formula  space group  method  remark  result
ordered Ba₀.₅Sr₀.₅WO₄  I4̄  DFT-PBEsol  -  hole effective mass (harmonic mean over directions) 2.561 m₀; polycrystalline shear modulus in the Voigt-Reuss-Hill approximation 28.32 GPa; Young's modulus (Voigt–Reuss–Hill average) 74.40 GPa; highest zone-center phonon frequency of the computed cell 916.9 cm-1; mixing energy relative to BaWO₄ and SrWO₄ in the I41/a structure 8.141 meV per atom; Poisson's ratio (Voigt–Reuss–Hill average) 0.313
Hf2Ni2GaSb  I-42d  HLE17  doubtful: the gap is so narrow that the bands may be inverted  hole effective mass (harmonic mean over directions) 0.683 m₀
Sr₄CaCdO₆  C2/m  AM05  doubtful  hole effective mass (harmonic mean over directions) 1.755 m₀
Cs₂AcLaSe₃S  Pm  TM  -  hole effective mass (harmonic mean over directions) 0.680 m₀; mixing energy relative to Cs₂AcLaS₄ and Cs₂AcLaSe₄ in the P2/m structure 5.153 meV per atom